DFT results

* Hf₃Sb in I-4: Meep, on r2SCAN polarization extinction ratio (PER) of the wire grid at 365 nm 25.8 dB, transmission of the wire grid at 365 nm 65 %
* Sc2Ir3Ga9 in Cmcm: Meep, on r2SCAN polarization extinction ratio (PER) of the wire grid at 365 nm 37.5 dB, transmission of the wire grid at 365 nm 64 %
* La2TcFeSi2 in P-4m2: Meep, on r2SCAN polarization extinction ratio (PER) of the wire grid at 365 nm 29.1 dB, transmission of the wire grid at 365 nm 65 %
* GaIrSr₂ in R3m: Meep, on r2SCAN polarization extinction ratio (PER) of the wire grid at 365 nm 13.3 dB, transmission of the wire grid at 365 nm 57 %
* In₂SnTe in I-42d: Meep, on r2SCAN+rVV10 with the gap of HSE06 polarization extinction ratio (PER) of the wire grid at 365 nm 31.3 dB, transmission of the wire grid at 365 nm 65 %
* Be₂Ni₃Si in P-3m1: Meep, on r2SCAN+rVV10 polarization extinction ratio (PER) of the wire grid at 365 nm 15.3 dB, transmission of the wire grid at 365 nm 64 %
* Al₂Co₃Fe in P-3m1: Meep, on r2SCAN polarization extinction ratio (PER) of the wire grid at 365 nm 27.8 dB, transmission of the wire grid at 365 nm 66 %
* CuGa₃Hf₂ in Cm: Meep, on r2SCAN polarization extinction ratio (PER) of the wire grid at 365 nm 33.5 dB, transmission of the wire grid at 365 nm 65 %
* Bi₂O₅Zn in Pbca: Meep, on r2SCAN with the gap of HSE06 polarization extinction ratio (PER) of the wire grid at 365 nm 8.9 dB, transmission of the wire grid at 365 nm 77 %
* B20 AlPd: Meep, on r2SCAN polarization extinction ratio (PER) of the wire grid at 365 nm 28.8 dB, transmission of the wire grid at 365 nm 66 %
* Pd₃Sc₂Si₂ in Pbam: Meep, on r2SCAN polarization extinction ratio (PER) of the wire grid at 365 nm 28.3 dB, transmission of the wire grid at 365 nm 65 %
* ThCo2Ge2 in I4/mmm: Meep, on r2SCAN polarization extinction ratio (PER) of the wire grid at 365 nm 31.0 dB, transmission of the wire grid at 365 nm 65 %
* Ti3ZnO in Cmcm: Meep, on r2SCAN polarization extinction ratio (PER) of the wire grid at 365 nm 26.1 dB, transmission of the wire grid at 365 nm 66 %
* Fe₆Ge₆Zr in P6/mmm, gap: HSE06, wavelength: 365, period: 100, width: 30, height: 150: an index that was given by hand (remark: with an index that was given by hand) polarization extinction ratio (PER) of the wire grid at 365 nm 34.6 dB, transmission of the wire grid at 365 nm 67 %, film refractive index at 365 nm 2.65, Im(ñ) of the film at 365 nm 3.28
* Hf₂O in Pnnm: Meep, on r2SCAN polarization extinction ratio (PER) of the wire grid at 365 nm 26.6 dB, transmission of the wire grid at 365 nm 66 %
* Mn5Al in Cmmm: Meep, on r2SCAN polarization extinction ratio (PER) of the wire grid at 365 nm 28.9 dB, transmission of the wire grid at 365 nm 66 %